First-principles data

famatinite-type Cu3AsSe4, +1.5% shear strain between [110] and [001]
functional: DFT (r2SCAN)
mean NN distance: 2.390 Å
shortest bond length from Se to its first coordination sphere: 2.378 Å
distance from Se to its farthest first-shell neighbor: 2.467 Å

ordered Al0.5In0.5N (P-4m2), +1% uniaxial strain along [100]
functional: hybrid DFT (HSE06)
calculated band gap Eg: 2.2 eV
observed: Al0.5In0.5N (alloy, wurtzite, P63mc): optical gap = 2.56 eV (film, sputtered on sapphire, degenerate n-type 10^20-10^21 cm-3, Burstein-Moss shifted)

NaLiRb2S2 (C2)
functional: DFT (LDA)
me*: 0.27 m₀

SrZnCdF6 (P312), -1% biaxial strain in the (0001) plane
functional: CHGNet 0.3.0 (machine-learned potential)
volume per atom: 16 Å³/atom

LiTaIrAl (F-43m)
functional: PBEsol+SOC
calculated band gap Eg: 0.2 eV

Mg2CdZnS4 (R3m)
functional: PET-OMAD-S (machine-learned potential)
softest optical mode frequency at q = 0 (negative if unstable): 73.70 cm^-1
Tr(κL)/3 at 300 K: 1.424 W/mK
in-plane (⊥ c) lattice thermal conductivity at 300 K: 1.528 W/mK
c-axis lattice thermal conductivity at 300 K: 1.216 W/mK
average κL at 300 K (isotopically pure): 1.428 W/mK

dialuminum tritelluride (Cc), at 1.5 GPa
functional: DFT (PBEsol)
remark: without LO-TO splitting
highest optical phonon frequency at Γ: 360 cm^-1

tetragonal copper nitroprusside (FeCuC5N6O), +2.4% biaxial strain in the (001) plane, other dimensions held
functional: SevenNet-l3i5+D3(BJ) (machine-learned potential)
strain-induced change in total energy: 6.765 meV per atom
mean biaxial stress (tension positive): 2.231 GPa